compound	system	theory	remark	equilibrium charge state for EF = E_VBM of a-InGaZn4O7 [e]	q(EF = E_CBM), a-InGaZn4O7 [e]
O_i near the a-Al2O3/a-InGaZn4O7 interface	0.3 Å into the amorphous Al2O3 from interface 2, bonded to 1 Al + 1 O at charge 0, bonded to 2 Al + 1 Ga at charge -2	r²SCAN	one site in one model; shallow levels aren't counted	0.00	-2
N_O with added H near the a-HfO2/a-InGaZn4O7 interface	at a depth of 6.7 Å in amorphous InGaZn4O7 from interface 1	TASK	one site in one model; shallow levels aren't counted; the passivant doesn't stay bonded at the defect; includes a wider rearrangement of the stack; its depth differs with its charge	4	0.00